When O on As's site next to a vacancy of Ga in zinc-blende GaAs in F-43m (charge -1, spin 1/2, about Cs symmetry, nucleus: As with 4 Ga at 2.45 to 2.47 Å, 4.16 Å from the atom with the most spin, mean of 2 alike, the lower in isotropic coupling's size of 2 such) is calculated with r²SCAN on HSE06 geometries (remark: rough, as it's sensitive to the k-mesh), the ⁷⁵As nuclear quadrupole coupling constant is 9.07 MHz.